Computed values

ScWRu in Imma by PBEsol => density of states within about 0.2 eV of the Fermi level 0.780 states/eV per atom
Hf5Fe4Al in P4/mmm by r2SCAN => density of states within about 0.2 eV of the Fermi level 0.543 states/eV per atom, largest spin moment on one atom 1.309 μB
ZrMoCN in R3m by rSCAN => density of states within about 0.2 eV of the Fermi level 0.370 states/eV per atom, mean Fermi velocity 5.005 10⁵ m/s
tetragonal Ca3CuN2O in P4/mmm by LDA => density of states within about 0.2 eV of the Fermi level 0.488 states/eV per atom
monoclinic NiAgSn2 in P21/m, -4.5% uniaxial strain along [010] by HSE06 => density of states within about 0.2 eV of the Fermi level 0.270 states/eV per atom, energy relative to the unstrained cell -0.307 meV/atom, uniaxial stress, positive in tension 0.359 GPa
Li7Ga in P-1 by r2SCAN => density of states within about 0.2 eV of the Fermi level 0.347 states/eV per atom
tetragonal Ag7Cu in P4/mmm by HSE12s => density of states within about 0.2 eV of the Fermi level 0.232 states/eV per atom
orthorhombic Zr2ZnAl in Pmmm by HSE06 => density of states within about 0.2 eV of the Fermi level 0.548 states/eV per atom, mean Fermi velocity 3.674 10⁵ m/s
orthorhombic Ti3Zn5 in Pmmm by r2SCAN => density of states within about 0.2 eV of the Fermi level 0.546 states/eV per atom, spin polarisation near the Fermi level -0.18 %, largest spin moment on one atom 0.807 μB
MgRhCo2C in P4/mmm, +2.25% biaxial strain in the (001) plane by PBEsol => density of states within about 0.2 eV of the Fermi level 0.650 states/eV per atom, spin polarisation near the Fermi level -61.50 %, largest spin moment on one atom 0.543 μB, magnetocrystalline anisotropy (positive for an easy axis) -0.046 meV/atom, magnetocrystalline anisotropy per volume (positive for an easy axis) -0.634 MJ/m³, orbital moment of the most magnetic element 0.004 μB
monoclinic Ba2YZrO6 in C2/m, at 5 GPa by PBEsol (remark: doubtful: the average over energy may be far from the value at the Fermi level itself, and can even change the other way) => density of states within about 0.2 eV of the Fermi level 1.049 states/eV per atom
tetragonal Zr2Si in I4/mcm by PBEsol => density of states within about 0.2 eV of the Fermi level 0.544 states/eV per atom
cubic MgPtNiIn in F-43m, +1% uniaxial strain along [111] by vdW-DF3-opt2 => density of states within about 0.2 eV of the Fermi level 0.509 states/eV per atom, mean Fermi velocity 6.759 10⁵ m/s, energy relative to the unstrained cell 0.762 meV/atom, uniaxial stress, positive in tension 1.661 GPa
orthorhombic Ni2Cu3 in Immm, +1% biaxial strain in the (100) plane by PBEsol => density of states within about 0.2 eV of the Fermi level 1.002 states/eV per atom, largest spin moment on one atom 0.110 μB, energy relative to the unstrained cell 2.362 meV/atom, mean in-plane stress, positive in tension 3.405 GPa
tetragonal BaMg2Ag3 in P4/mmm by MVS (remark: doubtful) => density of states within about 0.2 eV of the Fermi level 0.417 states/eV per atom
tetragonal Fe3Co3Ni in I4mm, -1.2% biaxial strain in the (110) plane by HSE06 => density of states within about 0.2 eV of the Fermi level 0.457 states/eV per atom, spin polarisation near the Fermi level -60.65 %, largest spin moment on one atom 3.148 μB
1T-PtSe2 in P-3m1 by PBEsol => density of states within about 0.2 eV of the Fermi level 0.234 states/eV per atom, mean Fermi velocity 3.708 10⁵ m/s
rhombohedral Sc4PtNi2In in R-3m by PBEsol => density of states within about 0.2 eV of the Fermi level 0.678 states/eV per atom, shear modulus (Hill average) 35.20 GPa, Young's modulus (Hill average) 95.63 GPa, elastic constant C11 166.5 GPa, elastic constant C12 93.27 GPa, elastic constant C13 79.31 GPa
UFe2P2 in P4/nmm by optB86b-vdW => density of states within about 0.2 eV of the Fermi level 0.939 states/eV per atom, spin polarisation near the Fermi level 44.13 %, largest spin moment on one atom 0.381 μB
A15-type V3Ge by rSCAN => density of states within about 0.2 eV of the Fermi level 1.434 states/eV per atom
trigonal Zr6Ge2N in P-31m, +2% biaxial strain in the (11-20) plane, other dimensions held by r2SCAN+SOC => density of states within about 0.2 eV of the Fermi level 0.819 states/eV per atom
rhombohedral La4AsTe3 in R-3m by OFR2 (remark: doubtful: the k-mesh, or the interpolation on it, may be too coarse) => density of states within about 0.2 eV of the Fermi level 0.550 states/eV per atom
hexagonal MnAl6Ge2 in P-62m, on the lattice of MnAl6Si2 by OFR2 => density of states within about 0.2 eV of the Fermi level 0.302 states/eV per atom
orthorhombic WCo5 in Cmmm by r2SCAN => density of states within about 0.2 eV of the Fermi level 0.837 states/eV per atom, spin polarisation near the Fermi level -54.80 %, largest spin moment on one atom 1.558 μB
monoclinic Sc4AsTeSeS in P2/m by HSE06 (remark: doubtful) => density of states within about 0.2 eV of the Fermi level 0.363 states/eV per atom
rhombohedral Pt2Se3 in R-3m, -3% biaxial strain in the (0001) plane by GFN1-xTB (tight binding) => density of states within about 0.2 eV of the Fermi level 0.294 states/eV per atom
cubic CrMn2Pt in Fm-3m by PBEsol (remark: doubtful) => density of states within about 0.2 eV of the Fermi level 1.008 states/eV per atom, mean Fermi velocity 2.244 10⁵ m/s, spin polarisation near the Fermi level 29.40 %, shear modulus (Hill average) 54.30 GPa, Young's modulus (Hill average) 144.6 GPa, elastic constant C11 168.1 GPa
tetragonal ScCo2Ga2 in I4/mmm, on the lattice of YCo2Ga2 by r2SCAN => density of states within about 0.2 eV of the Fermi level 0.555 states/eV per atom
MnP-type PdSi in Pnma by rev-vdW-DF2 => density of states within about 0.2 eV of the Fermi level 0.246 states/eV per atom
orthorhombic Ta4Au in Fmmm, +1.6% biaxial strain in the (001) plane, other dimensions held by optB88-vdW => density of states within about 0.2 eV of the Fermi level 0.973 states/eV per atom
CdI2-type TiTe2, -1% uniaxial strain along [11-20] by vdW-DF2 => density of states within about 0.2 eV of the Fermi level 0.546 states/eV per atom, mean Fermi velocity 2.541 10⁵ m/s, energy relative to the unstrained cell 0.637 meV/atom, uniaxial stress, positive in tension -0.680 GPa
cubic ordered Ta0.25Nb0.75B in Pm-3m, -0.8% uniaxial strain along [110] by SG4 => density of states within about 0.2 eV of the Fermi level 0.213 states/eV per atom, energy relative to the unstrained cell 0.932 meV/atom, uniaxial stress, positive in tension -2.991 GPa